Computed values

B33 NiZr [No. 63], r2SCAN structure, axes a < c < b by r²SCAN with spin–orbit coupling + Boltzmann transport with a constant mean free path (remark: the same calculation in r2SCAN missed its lab check; the lattice has imaginary phonons at 295 K in one or more functionals; a component's sign depends on the scattering that is assumed) => 295 K ordinary Hall coeff. (low field, B along a, − for electrons, + for holes) 0.242 ×10⁻¹⁰ m³/C, ordinary R_H (B ∥ b, B → 0, 295 K) 0.798 ×10⁻¹⁰ m³/C, low-field ordinary Hall coefficient R_H at 295 K for B ∥ c -1.93 ×10⁻¹⁰ m³/C, ordinary Hall coefficient R_0 in the weak-field limit at 295 K, averaged over directions (negative for electron-like carriers) -0.297 ×10⁻¹⁰ m³/C
m-ZrO₂ (-101) slab in vacuum (P21/c, 8 cation layers), with 3 NH3 taken up on each face per 35 Å² cell by r²SCAN+rVV10 (remark: not checked against measurements) => surface formation energy (mean of both faces, relative to the crystal and free NH3 at 0 K) 0.3 J m⁻², energy with respect to the bulk monoclinic (P21/c) phase and isolated NH₃ at 0 K 87.1 meV per cation, mean NH₃ uptake energy per molecule, relative to the adsorbate-free film (negative if downhill) -0.985 eV
the gas-phase protolysis MoO2F2 + HCOOH → MoO2(HCOO)F + HF by collision-limit rate theory on PBE0-D3(BJ)//ωB97X-D3(BJ) (remark: the same calculation in ωB97M-V missed its lab check on rates; no saddle was found, and the real rate may be far lower; a second search found a slower path, over a saddle) => upper bound on log10(k_∞/cm³ molecule⁻¹ s⁻¹) at 100 °C -13.2, upper bound on log10(k_∞/cm³ molecule⁻¹ s⁻¹) at 200 °C -12.7, upper bound on log10(k_∞/cm³ molecule⁻¹ s⁻¹) at 300 °C -12.3, upper bound on log10(k_∞/cm³ molecule⁻¹ s⁻¹) at 400 °C -12.0
amorphous HfO2 with 6.7 OH per nm², reaction O-H* + MoO2Cl2 → O-MoO2Cl* + HCl at a full inhibitor layer of butylphosphonic acid (bound by BuPO3H2 + OH* → PC4H10O3* + H2O; 3.3 per nm²), 1.19 nm² cell, gas at 10 Pa by transition-state theory on r²SCAN+rVV10 (remark: not checked against measurements; one patch of a glass that a learned potential made; with estimated vibrations) => log10 of the net rate per site in s⁻¹ at 250 °C, ignoring competing reactions -2.4, log10 of the net rate per site in s⁻¹ at 400 °C, ignoring competing reactions -2.0, log10 of the net rate per site in s⁻¹ at 550 °C, ignoring competing reactions -1.7
Cu single atom on pristine 1T-phase HfS₂ monolayer, free-standing by r²SCAN+rVV10 (remark: not checked against measurements; may not be converged) => penetration barrier through the sheet from the landing site 2.74 eV
amorphous Ga-Zn oxide (Ga:Zn = 5:1), Ga atom (bonded to 4 O; 2.36 Å from the defect) at interstitial H (charge +1; as a hydroxyl; nearest metals Ga at 2.4 Å, Ga at 2.6 Å, Ga at 2.6 Å, Ga at 2.8 Å and Ga at 3.4 Å) by LAK on r²SCAN geometries (remark: such values missed their lab check; a learned potential made the glass; includes a lasting rearrangement of the glass) => ⁷¹Ga quadrupolar coupling constant C_Q -18.4 MHz
Rh [No. 225], interstitial carbon (Cᵢ) by RPBE (remark: not checked against measurements) => site energy of C relative to its most favourable site, E_f − E_f,min 0.00 eV
Ge_Ga-H complex near the a-Al₂O₃/a-InGa₃Zn₂O₈ interface, 2.1 Å into the amorphous InGa3Zn2O8 from interface 1 by HSE06 (remark: one site in one model; includes a wider rearrangement of the stack; not checked against measurements) => energy gain on capture of a free H atom (positive if bound) without change of the charge state +1 1.73 eV, energy gain on capture of a free H atom (positive if bound), Fermi level at the a-InGa₃Zn₂O₈ valence band maximum 5.46 eV, binding energy of H relative to a free H atom (positive if bound), Fermi level at midgap of amorphous InGa₃Zn₂O₈ 4.03 eV, H binding energy with E_F at the conduction band edge of a-InGa₃Zn₂O₈ (free-atom reference, positive = bound) 2.60 eV